formula; space group; system; theory; remark; calculated E_gap [eV]; lab value
Sn2SeTe; R-3m, no. 166; -; PBE0@PBE; doubtful: the step to a band edge, which was taken from another method's bands, may not hold here; 0.0; -
SnSi4Ge5; I-4m2, no. 119; +1% [110] uniaxial strain; GFN1-xTB (tight binding); -; 0.2; -
Sn4S3Se; -; sheet, +1.5% equibiaxial in-plane strain; HSE06@PBE; -; 1.4; -
CoRuSi4; P4/mmm, no. 123; external pressure of 4 GPa; DFT (r2SCAN); -; 0.0; -
PbCdSSe; R3m, no. 160; -; PBE0; -; 1.8; -
CdHgSTe; P-4m2, no. 115; -; hybrid DFT (HSE06); -; 0.5; -
NbTaN2; C2/m, no. 12; (001)-plane biaxial strain: +3%; DFT-LDA; -; 0.0; -
rock-salt rubidium bromide; Fm-3m, no. 225; under biaxial strain of +3% in the (110) plane, other dimensions fixed; PBE0@PBE; -; 5.9; unstrained RbBr (Fm-3m): band gap 7.7 eV (single crystal)
Cr2SbTe; P-6m2, no. 187; (0001)-plane biaxial strain: -2.4%; hybrid DFT (HSE06); -; 0.0; -
Cu2Na3; P4/mmm, no. 123; external pressure of 2 GPa; DFT (PBEsol); -; 0.0; -
germanium(II) fluoride; Pnma, no. 62; -1.5% [010] uniaxial strain; HSE06@PBE; -; 5.2; -
Bi2Te2Se; -; sheet, lattice fixed to that of Bi2Te2S; GLLB-SC; -; 2.0; -
InCuAg2; P3m1, no. 156; [11-20], [0001] shear strain component = +2.25%; DFT (PBEsol); -; 0.0; -
hafnium nitride bromide; R-3m, no. 166; lattice fixed to that of HfNCl; PBE+D3(BJ); -; 1.7; -
Al4Te2SeS; Pm; +1% biaxial strain in the (100) plane; HSE06@PBE; -; 2.1; -
Ge3Si; R3m, no. 160; (11-20)-plane biaxial strain: -1.2%; HSEsol; -; 0.9; -